DFT-LDA run on Cd4FeOSe4(100) slab in I-4, #82, film thickness 4.5 Å (remark: doubtful: it includes the strain energy of another functional's geometry) finished: specific surface energy = 0.61 J m-2